DFT results

TaNbC2 (R3m)
functional: r2SCAN meta-GGA
unit cell dimension a: 3.118 angstrom
c: 16.23 angstrom
D_calc: 10.86 g cm⁻³
average distance from each atom to its closest neighbor: 2.212 angstrom
minimum interatomic distance: 2.171 angstrom

Ag2SnSb (silver tin antimonide) (P21/m), neutral Sn-on-Ag antisite (SnAg) (site 2 of 2), 32-atom supercell, elemental reference states
functional: r2SCAN+SOC
remark: doubtful: it includes the strain energy of another functional's geometry
formation energy E_f: 0.32 eV

Mg-Rh-Al compound Mg2Rh2Al (P4/mbm), (100)-oriented surface, 9.4 Å thick film
functional: DFT (PBEsol)
electronic density of states near the Fermi level (within about 0.2 eV): 0.449 states/eV per atom

Ba3Zn2Ge4 (barium zinc germanide) (C2/m), (001)-oriented surface, 8.9 Å thick film
functional: PET-OMat-S (machine-learned potential)
surface energy: 0.52 J m-2

Zr-Pt-Al compound ZrPtAl (P-62c), neutral Zr-on-Pt antisite (ZrPt) (next to 6 Al and 3 Zr), 36-atom supercell
functional: r2SCAN meta-GGA
mean outward displacement of first-shell atoms from the defect site: 0.162 angstrom
maximum host-atom displacement Δr_max: 0.185 angstrom

Rh3Pt (P63/mmc), (0001) surface, 6.6 Å film
functional: WC
electronic density of states near the Fermi level (within about 0.2 eV): 1.906 states/eV per atom

Cs2AgCuO4 (cesium silver copper oxide) (Amm2), neutral Cs monovacancy (VCs) (6-fold site), 32-atom supercell, elemental reference states
functional: MACE-MPA-0 (machine-learned potential)
formation energy E_f: 2.99 eV

Ga4Se3S (C2/m), substitutional P impurity at the S site (PS), 1 of 4 replaced
functional: PBEsol+D3
remark: doubtful: the moment doesn't fit the electron count, so bands are partly filled on this k-mesh
M_tot per cell: 0.560 μB
maximum site-projected spin moment: 0.072 μB